K2TlAsCl6 [R3], Rb substituting for K (site 1 of 2), 1 in 6
functional: DFT-LDA
remark: doubtful: it includes the strain energy of another functional's geometry
energy of substitution: -0.11 eV

Ba$_3$NiO$_4$ [R$\bar{3}$c], substitutional F on the O site (FO) (next to 6 Ba), 1 of 16 replaced
functional: DFT (PBEsol)
energy of substitution: -1.70 eV

Cu3Au-type Pt$_3$Sn, substitutional Al on the Pt site (AlPt), 1 of 24 replaced
functional: r2SCAN+D3(BJ)
energy of substitution: -0.48 eV

MgAl2O4 [I41/amd], As substituting for O, 1 in 16
functional: r2SCAN meta-GGA
energy of substitution: 10.24 eV

Ba2MgH6 [Fm-3m], Ag substituting for Mg, 1 in 8
functional: r2SCAN+D3(BJ)-ATM
energy of substitution: 2.79 eV

AuCu [P$\bar{3}$m1], substitutional Co on the Cu site (CoCu), 1 of 18 replaced
functional: DFT (PBEsol)
energy of substitution: 0.82 eV

KInBr$_3$ [P$\bar{3}$], substitutional Sr on the K site (SrK) (9-fold site), 1 of 8 replaced
functional: DFT (PBEsol)
energy of substitution: -0.88 eV

Zr$_2$Ta$_2$MoC$_5$ [Imm2], substitutional Ge on the C site (GeC) (site 2 of 5), 1 of 15 replaced
functional: HSE06 hybrid DFT
energy of substitution: 2.19 eV

A15 Ta$_3$Au [Pm$\bar{3}$n], substitutional Lu on the Au site (LuAu), 1 of 8 replaced
functional: r2SCAN+SOC
energy of substitution: 1.61 eV

Sn$_2$Ge$_3$ [C2/m], substitutional P on the Ge site (PGe) (site 2 of 3), 1 of 18 replaced
functional: HSE06 hybrid DFT
energy of substitution: 0.65 eV

Fr$_4$TeO$_5$ [I4], substitutional vanadium on the Te site, 1 of 4 replaced
functional: DFT (PBEsol)
remark: doubtful: the cell isn't fully relaxed
energy of substitution: -3.25 eV

HgZnSeTe [P$\bar{4}$m2], substitutional Li on the Zn site (LiZn) (next to 4 Se), 1 of 8 replaced
functional: SevenNet-0 (machine-learned potential)
energy of substitution: -0.71 eV